Calculated properties

We ran WC on the (10-10) surface of Mg5In (R32) (6.3 Å film) (remark: doubtful) and found that its DOS near E$_{F}$ (about ±0.2 eV) is 0.494 states/eV per atom. We ran r2SCAN on a neutral F vacancy in NaMgCuF6 (P312) (27-atom cell) and found that its cell spin magnetic moment is 5 μB and its max. atomic spin moment m$_{s}$ is 1.216 μB. We ran optB86b-vdW on a Br atom occupying a Se lattice site (Br$_{\mathrm{Se}}$) (8-fold site) in orthorhombic Pd$_{3}$Se$_{2}$ (Cmcm) (1 in 12) (remark: doubtful: it includes the strain energy of another functional's geometry) and found that its energy of substitution is 0.2 eV. We ran PET-OMat-S+D3(BJ) (machine-learned potential) on Ti3Fe5RuSiGe2 (Cm) and found that its bulk modulus is 231 GPa. We ran r2SCAN+rVV10 on neutral Co on the Ni site (Co$_{\mathrm{Ni}}$) (site 4 of 4) in orthorhombic Ni$_{5}$Pt$_{5}$Co$_{2}$Fe$_{4}$ (Amm2) (32-atom cell) and found that its DOS near E$_{F}$ (about ±0.4 eV) is 0.590 states/eV per atom, its spin polarisation in the vicinity of the Fermi level is -45.98 %, its cell spin magnetic moment is 44.57 μB and its max. atomic spin moment m$_{s}$ is 3.327 μB. We ran HSE06 on a neutral vacant Pd site (Va$_{\mathrm{Pd}}$) (site 2 of 5) in tetragonal AgPd$_{14}$Sc (P4/mmm) (32-atom cell, from the pure elements) (remark: doubtful: it includes the strain energy of another functional's geometry) and found that its formation enthalpy is 1.1 eV. We ran vdW-DF-cx on a neutral vacant Zn site (Va$_{\mathrm{Zn}}$) (site 2 of 4) in orthorhombic Zn$_{7}$SSe$_{6}$ (Imm2) (28-atom cell, from the pure elements) (remark: doubtful: it includes the strain energy of another functional's geometry) and found that its formation enthalpy is 3.3 eV. We ran r2SCAN on the (100) surface of V8Ni (I4/mmm) (4.3 Å film) (remark: doubtful: the cells may be in different spin or electronic states, so their differences needn't come from the stated change) and found that its surface energy γ is 3.1 J m⁻². We ran r2SCAN+rVV10 on a free-standing 2D crystal of monoclinic ordered Hf$_{0.5}$Ti$_{0.5}$S$_{2}$ (C2/m) (4 layers) and found that its IP is 6.4 eV. We ran HSE06 on a neutral C interstitial in Zr8Ga4CN3 (P-3m1) (48-atom cell) and found that its DOS near E$_{F}$ (about ±0.4 eV) is 0.317 states/eV per atom. We ran PBEsol on a neutral vacant In site (Va$_{\mathrm{In}}$) in a sheet of NbInO$_{3}$ (30-atom cell) and found that its cell spin magnetic moment is 1 μB. When tetragonal FeLuNO (P4/mmm) is calculated with PBEsol, the speed of sound (longitudinal, polycrystalline) is 5.778 km s⁻¹, the v$_{t}$ (polycrystal) is 3.349 km s⁻¹ and the Debye temperature (elastic) is 491.2 K. We ran r2SCAN+SOC on trigonal La$_{3}$N$_{2}$S (P-3m1) and found that its V/N is 21 A^3/atom. When hexagonal ordered Cs$_{0.5}$Rb$_{0.5}$YSe$_{2}$ (P-6m2) is calculated with PBEsol, the Debye temperature (elastic) is 231.6 K. We ran r2SCAN+SOC on InGaAl3Sb5 (Imm2) and found that its calculated band gap is 0.8 eV. We ran HSE06+D3(BJ) on a neutral vacant P site (Va$_{\mathrm{P}}$) (next to 1 Al and 3 Ga) in trigonal Al$_{2}$GaP$_{3}$ (P3m1) (24-atom cell) (remark: doubtful: the k-mesh, or the interpolation on it, may be too coarse) and found that its calculated widest band gap in the vicinity of the Fermi level is 0.424 eV, its cell spin magnetic moment is 0.500 μB and its max. atomic spin moment m$_{s}$ is 0.059 μB. We ran SG4 on neutral Ga on the Hf site (Ga$_{\mathrm{Hf}}$) in tetragonal Ga$_{6}$ZnHf (P4/mmm) (32-atom cell, from the pure elements) (remark: doubtful: it includes the strain energy of another functional's geometry) and found that its formation enthalpy is 2.1 eV. We ran HSE06 on CoVS3 (P21/m) (remark: doubtful: it includes the strain energy of another functional's geometry) and found that its enthalpy of formation is -0.8 eV/atom. We ran r2SCAN+rVV10 on monoclinic TiLiP$_{2}$O$_{7}$ (P2$_{1}$) and found that its max. atomic spin moment m$_{s}$ is 0.765 μB. We ran HSEsol on a hexagonal FeTaGe(11-20) slab (P6$_{3}$mc) (6.1 Å film) and found that its DOS near E$_{F}$ (about ±0.2 eV) is 0.404 states/eV per atom, its spin polarisation in the vicinity of the Fermi level is -28.36 % and its max. atomic spin moment m$_{s}$ is 3.114 μB. When a monoclinic Mo$_{3}$W$_{4}$(001) slab (C2/m) (10.4 Å film) is calculated with HSE06, the DOS near E$_{F}$ (about ±0.2 eV) is 0.614 states/eV per atom. We ran PBEsol on hexagonal Ca$_{3}$STe$_{2}$ (P6$_{3}$/mmc) (remark: without LO-TO splitting) and found that its highest phonon wavenumber at q = 0 (without LO–TO splitting) is 278 cm-1. When tetragonal ZnCu$_{2}$Sc$_{2}$ (P4/mbm) is calculated with MACE-MPA-0 (machine-learned potential) (remark: without LO-TO splitting), the highest phonon wavenumber at q = 0 (without LO–TO splitting) is 229 cm-1. We ran HSE06+D3(BJ) on a neutral W-on-Se antisite (site 1 of 4) in TaW3Se8 (Imm2) (24-atom cell, from the pure elements) (remark: doubtful: it includes the strain energy of another functional's geometry) and found that its formation enthalpy is 5.1 eV.